Calculated properties

| Formula | Space group | Functional | E_f [eV atom⁻¹] |
|---|---|---|---|
| MgRuIrSn | F-43m | PET-OMat-S (machine-learned potential) | -0.27 |
| Cd2AsI | I-42d, tetragonal | AM05 | -0.29 |
| HgGaAlSe4 | I-4, tetragonal | rMS-RPBEl | -0.56 |
| Zr5AlC2 | P-6m2, hexagonal | PET-OMAD-S (machine-learned potential) | -0.60 |